First-principles data

[r²SCAN] intermetallic AgZn4In (F-43m), Cd substitutional on Zn, 1 in 16: lattice constant a = 7.487 Å, mean distance from the doped site to its 6 nearest neighbours = 2.907 Å, change in volume per atom = 5.219 %